[r²SCAN] GaAs (F-43m) with Sn on 1.56% of the As sites (3.4×10²⁰ cm⁻³), periodic array of neutral dopants, at the undoped r2SCAN lattice, no spin-orbit coupling (remark: not checked against measurements; its carriers are neither clearly free nor bound; the valence band edge is ill-defined): doping shift ΔEv of the lowest-energy component of the split VB edge = -0.284 eV, spectral weight (SW) of the lowest of the levels split from the top of the valence band = 26 %, dopant-induced energy shift of the second-lowest-lying state split from the valence-band edge = 0.166 eV, Bloch spectral weight of the second level of the split VBM in order of increasing energy = 73 %
[rev-vdW-DF2] F on S's site in free-standing monolayer GeS (puckered): stable charge state at midgap Fermi level = 1 e
[harmonic transition-state theory on optB88-vdW//rev-vdW-DF2] decomposition of surface-bound MoO(OH)I2 to surface-bound MoO2I2 and hydrogen adatom on Mo(111) (remark: the same calculation in rev-vdW-DF2 missed its lab check on barriers; a bond is so stretched that an adsorbate may be little more than its pieces): log10 of the backward rate constant in site⁻¹ s⁻¹ at 300 °C and unit coverages = -3.9
[PBE0-D3(BJ)/SMD//B3LYP-D4] the aqueous cleavage of the Si-Si bond of SiH2(SiH3)-SiH3 (a cluster model of silicon) by water, 1 further explicit water, in pure water, direct path with no adduct (remark: this method missed its lab check; the change with temperature is unreliable): log10(k_Eyring/s⁻¹) per bond at 80 °C in pure water = -11.3, log10(k_Eyring/s⁻¹) per bond at 160 °C in pure water = -8.0
[TASK on r2SCAN geometries] Zn2SnO4 (P4122) with Ge on 3.12% of the Zn sites (7.7×10²⁰ cm⁻³), periodic array of neutral dopants, site beside 6 O, at the undoped r2SCAN lattice, site symmetry 2, no spin-orbit coupling (remark: not checked against measurements; another form is close in energy, and other methods may prefer it): ΔE_VBM (doped minus undoped, host cores aligned) = -0.029 eV, VBM spectral weight = 89 %, proportion of the VBM wavefunction residing on Ge = 0.0 %, conduction-band shift ΔEc relative to the undoped crystal, aligned at the host cores = -0.210 eV, retained spectral weight at the conduction band minimum (CBM) = 96 %, Ge character at the bottom of the conduction band = 2.7 %
[GGA-PBEsol] amorphous Ni60Al15C25, melt-quenched, begun with parallel moments (remark: some light atoms bonded to each other; a learned potential made the glass): electronic DOS N(εF) per atom = 0.43 states/(eV atom)
[r2SCAN-D4//ωB97X-D3(BJ)] gas-phase abstraction reaction between Co(acac)2 and oxygen atoms producing Co(CH3C(O)CHC(CH2)O)(acac) plus OH, acac: acetylacetonate (remark: the same calculation in ωB97M-V missed its lab check on activation energies; the saddle lies below the separated products): activation enthalpy at 298 K (from separated reactants, sextet path) = -90.7 kJ/mol
[r²SCAN] Al3Hf (space group I4/mmm), freestanding 0.47-nm-diameter nanowire oriented along the [100] direction, D022 structure, 4 atoms per repeat, as Al3Hf, 300 K, current along the wire (remark: not checked against measurements; magnetic here, unlike the bulk, perhaps spuriously; functionals differ widely on its moments; another spin state competes): G_ball = 1.01 G₀, Sharvin conductance per unit area = 0.452 ×10¹⁵ S/m², ballistic conductance per unit area normalised by its bulk value = 0.868, fraction of bulk conductivity at the same constant scattering time = 0.454, majority-spin ballistic conductance fraction G_maj/(G_maj + G_min) = 15 %
[r2SCAN+rVV10] a-La2Si2O7, reaction Si-O + CH3OH → Si-OCH3 + H-O of one molecule with one Si-O bond, at one 1.62 Å bond picked for a low transition state, with the attacked Si bonded to 4 O, and the leaving O to 1 Si and 2 La at angles of 85° and 125° to the bond (remark: this method missed its lab check on reaction energies; a learned potential made the glass; other bonds change too; the search is unsure in glasses with a metal): Gibbs energy of reaction ΔrG (25 °C, all partial pressures 1 bar) = -0.05 eV, Gibbs energy of reaction ΔrG (400 °C, all partial pressures 1 bar) = 0.67 eV, Gibbs energy of reaction ΔrG (900 °C, all partial pressures 1 bar) = 1.58 eV
[BEEF-vdW on rev-vdW-DF2 geometries] unmodified gold (111), ordered monolayer of the sulfonic acid C10H5F17O3S (R-SO3H → RSO3* + ½ H2, R = 1H,1H,2H,2H-perfluorodecyl) (remark: not checked against measurements; without the herringbone reconstruction; a small difference, which magnifies errors): differential reaction energy per molecule from 2.29 to 2.75 molecules/nm² (negative = favorable) = -1.6 eV, differential reaction energy per molecule from 2.75 to 3.43 molecules/nm² (negative = favorable) = -1.2 eV
[r2SCAN+rVV10] Si(111) slab whose topmost Si atoms each carry one H, reaction Si-H* + SiH(NMe2)3 → Si-SiH(NMe2)2* + HNMe2 (ligand exchange on a hydrogen-ended surface), 1.15 nm² cell (remark: not checked against measurements; a higher saddle may lie on the way; the saddle covers only part of the step): barrier height ΔE‡ referenced to the adsorbed reactant state = 1.32 eV, relative energy of the TS (separated reactants = 0) = 0.81 eV, reverse activation energy relative to the adsorbed products = 0.92 eV, overall ΔE‡ including the desorption step (greatest rise from any state to any that follows it) = 1.32 eV
[HSE] rutile (TiO2), manganese on the titanium site, net spin 4 μB at charge +1 and 3 μB at charge 0 (remark: the same atoms are lower as another defect; depends on the cell's size; from an extrapolated curve; such values missed their lab check): relaxation energy in charge state +1, from the equilibrium geometry of charge state 0 = 1.03 eV, Huang–Rhys factor S for relaxation in charge state +1 from the geometry of charge state 0 = 34